First-principles data

Q: What does DFT-LDA give for tetragonal Li2YLuS4 (#119)?
A: The average volume per atom is 19 Å3/atom.

Task: estimate the GGA-PBEsol result for tetragonal Y2IrSi2 (#127).
Answer: min. optical phonon freq. at Γ (imag. as negative) 27.84 cm-1

Task: estimate the r²SCAN+D3(BJ) result for rhombohedral YLuO3 (#161) (remark: doubtful).
Answer: hole effective mass mh* harmonically averaged over directions 2.396 m_0

Q: What does GGA-PBEsol give for tetragonal LaFeCN (#129)?
A: The calculated E_gap is 0.0 eV.

Q: What does r²SCAN give for the neutral point defect V_{W} (site 2 of 2) in trigonal Ti2TaW2N5 (#156) (40-atom supercell)?
A: The average outward relaxation of the first-neighbor shell around the defect is 0.074 Å and the maximum change in position of a host atom is 0.181 Å.

Q: What does PET-MAD-S 1.6 (machine-learned potential) give for a neutral Ag-on-Pd antisite in Sr5Pd2Ag (Fmmm) (32-atom cell, from the pure elements)?
A: The E_form is 0.8 eV.

Q: What does r²SCAN give for rhombohedral Ti3Nb3Pt2 (#155)?
A: The E_form is -0.6 eV per atom.

Task: estimate the GGA-PBEsol result for Ba5V5O14 (P-3m1).
Answer: N(E) within ~0.4 eV of EF 0.386 states/eV per atom, spin polarization ratio near the Fermi energy 51.67 % and maximum spin magnetic moment on a single atom 1.380 μ_B

Q: What does BEEF-vdW give for monoclinic LaIrO4 (#14) (remark: doubtful: it includes the strain energy of another functional's geometry)?
A: The E_form is -1.9 eV per atom.

Task: estimate the PET-OMat-S (machine-learned potential) result for trigonal La6Co2Ni (#162).
Answer: bulk modulus B0 24 GPa

Task: estimate the MACE-MPA-0 (machine-learned potential) result for tetragonal Ag2CuSnSe4 (#82).
Answer: average volume per atom 26 Å3/atom

Task: estimate the HSE result for the (10-10) surface of Hf6AgSb2 (P-62m) (13.3 Å film).
Answer: N(E) within ~0.2 eV of EF 0.617 states/eV per atom

Q: What does MACE-MPA-0 (machine-learned potential) give for the neutral point defect Ca_{Pb} in monoclinic Sr2CaPbSe4 (#10) (32-atom cell, μi = μi(pure element))?
A: The E_form is -3.0 eV.

Task: estimate the SG4 result for the tetragonal ZrNi2Al5(100) surface (#139) (thickness t = 4.0 Å).
Answer: N(E) within ~0.2 eV of EF 0.841 states/eV per atom

Q: What does HSE give for the (110) surface of MnGe4Se5 (I4) (12.3 Å film)?
A: The ionization energy is 4.7 eV.

Q: What does HISS give for a (0001) thin film of Co (thickness ≈ 10 Å, Fe substituted for the outermost Co)?
A: The calculated E_gap is 0.0 eV.

Task: estimate the r²SCAN result for the (100) surface of BaIr2BAs (I4mm) (11.9 Å film).
Answer: work function 3.7 eV

Q: What does r²SCAN give for the neutral point defect Cd_{Zn} (site 1 of 2) in orthorhombic CdZn2Te3 (#20) (24-atom supercell)?
A: The average outward relaxation of the first-neighbor shell around the defect is 0.139 Å and the maximum change in position of a host atom is 0.156 Å.

Q: What does GGA-PBEsol give for the monoclinic SrCaAg(110) surface (#12) (thickness t = 16.1 Å)?
A: The γ_surf is 0.6 J m⁻².

Task: estimate the r²SCAN result for P substituting for N (next to 3 Ga and 1 In) in InGa3N2As2 (R3m) (1 in 8) (remark: doubtful).
Answer: energy of substitution -1.3 eV

Task: estimate the HSE result for the orthorhombic CdHg2Zn2Se5(100) surface (#44) (thickness t = 4.2 Å).
Answer: average nearest-neighbor distance ⟨dNN⟩ 2.480 Å, film thickness (nucleus to nucleus) 2.796 Å and shortest interatomic contact 2.378 Å

Q: What does HSE give for cubic HfNH (#216)?
A: The average volume per atom is 10 Å3/atom.

Task: estimate the MACE-MPA-0 (machine-learned potential) result for the orthorhombic MnNi5(100) surface (#65) (thickness t = 7.0 Å).
Answer: γ_surf 2.8 J m⁻²

Q: What does r²SCAN give for the point defect Hf_{Ti} (site 4 of 5) in monoclinic Ti5VC2N4 (#8) (on 1 of 15 sublattice sites)?
A: The unit-cell edge length a is 10.00 Å, the b is 3.013 Å, the lattice constant c is 8.529 Å, the mean distance between the dopant and its 6 nearest neighbours is 2.160 Å and the relative change in mean atomic volume is 1.635 %.

Q: What does HSEsol give for a (001) film of AuAgIn (about 9 Å thick)?
A: The work function is 4.6 eV.

Task: estimate the DFT-LDA result for a nanosheet of monoclinic Hf2Zr3Se7Te3 (#8) (1-layer slab).
Answer: N(E) within ~0.2 eV of EF 0.205 states/eV per atom

Task: estimate the rev-vdW-DF2 result for the point defect Au_{Pt} (site 1 of 4) in monoclinic CoPt4Ni3Si8 (#6) (on 1 of 8 sublattice sites).
Answer: N(E) within ~0.4 eV of EF 0.274 states/eV per atom

Q: What does GGA-PBEsol give for a neutral Fe vacancy in LaFe4Cu3O12 (Im-3) (40-atom cell)?
A: The N(E) within ~0.4 eV of EF is 0.437 states/eV per atom, the spin polarization ratio near the Fermi energy is -20.24 %, the total magnetization of the cell is 17.38 μ_B and the maximum spin magnetic moment on a single atom is 2.510 μ_B.

Q: What does HSE12 give for the hexagonal Zr3CoNi2Al3(10-10) surface (#189) (thickness t = 11.7 Å)?
A: The calculated E_gap is 0.0 eV.

Q: What does r²SCAN+rVV10 give for monoclinic MoTlOI4 (#5) (remark: not the ground state)?
A: The electron band mass is 0.71 m_0.

Q: What does GGA-PBEsol give for tetragonal Ir4Ni5 (#139)?
A: The bulk modulus B0 is 296 GPa.

Q: What does MACE-MPA-0 (machine-learned potential) give for monoclinic YScAlN3 (#8)?
A: The bulk modulus B0 is 140 GPa.